First-principles data

Crystal & Space group & Theory & Remark & Result \\
\hline
Sr$_4$Po$_3$S & #221 & PBEsol & - & mean electronic relative permittivity 6.621; long-wavelength refractive index (mean over directions) 2.573; birefringence (extraordinary less ordinary index) 0.000 \\
Mg4Te3S & Amm2 & PBEsol & - & mean electronic relative permittivity 5.149; long-wavelength refractive index (mean over directions) 2.269 \\
Pt$_2$K$_2$RbCsTe$_4$ & #5 & PBEsol & doubtful & mean electronic relative permittivity 7.178; long-wavelength refractive index (mean over directions) 2.679 \\
MoMgCaBaO$_6$ & #216 & PBEsol & - & mean electronic relative permittivity 5.016; long-wavelength refractive index (mean over directions) 2.240; birefringence (extraordinary less ordinary index) 0.000 \\
SrHOI & #12 & PBEsol & - & mean electronic relative permittivity 3.453; long-wavelength refractive index (mean over directions) 1.858 \\
SnZrGeSiO$_8$ & #6 & PBEsol & - & mean electronic relative permittivity 4.583; long-wavelength refractive index (mean over directions) 2.141 \\
Au$_3$Rb$_2$CsSb$_2$ & #166 & PBEsol & doubtful & mean electronic relative permittivity 9.200; long-wavelength refractive index (mean over directions) 3.033 \\
K$_2$RbFrBr$_2$Cl$_2$ & #10 & PBEsol & - & mean electronic relative permittivity 2.569; long-wavelength refractive index (mean over directions) 1.603 \\
BeGaSiN3 & Cc & PBEsol & - & mean electronic relative permittivity 4.994; long-wavelength refractive index (mean over directions) 2.235 \\
CdZnPdK$_2$Cl$_8$ & #8 & PBEsol & - & mean electronic relative permittivity 3.438; long-wavelength refractive index (mean over directions) 1.854 \\
ordered Mg$_{0.5}$Hg$_{0.5}$Te & #122 & N12 & doubtful & mean electronic relative permittivity 8.888; long-wavelength refractive index (mean over directions) 2.981 \\
ZnSr$_2$O$_2$I$_2$ & #139 & EV93 & - & mean electronic relative permittivity 4.067; long-wavelength refractive index (mean over directions) 2.017; birefringence (extraordinary less ordinary index) -0.043 \\